Calculated properties

CrTi<sub>3</sub>TaC<sub>5</sub> in R3m, substitutional W impurity at the Cr site, 1 out of 4
functional: r²SCAN
average DOS within approximately ±0.4 eV of the Fermi level: 0.264 states/eV per atom
spin polarization near E<sub>F</sub>: 16.82 %
net spin magnetic moment per cell: 6.579 Bohr magnetons
largest local magnetic moment (spin contribution): 2.286 Bohr magnetons

NbPd<sub>2</sub>Al<sub>3</sub> (1 0 1) in P4/mmm, 11.3-Å-thick slab
functional: r²SCAN
remark: doubtful
average DOS within approximately ±0.2 eV of the Fermi level: 0.411 states/eV per atom

CsNaTe in P4/nmm, (100) surface, 5.2 Å film
functional: PBEsol
electron affinity (EA): 1.2 eV

SnPt<sub>2</sub>S<sub>4</sub>Se<sub>2</sub> in P3m1, neutral vacancy on the S sublattice (site 4 of 4), 36 atoms per supercell
functional: r2SCAN+rVV10
theoretical widest gap in the density of states around E<sub>F</sub>: 0.412 eV
theoretical HOMO-LUMO gap: 0.412 eV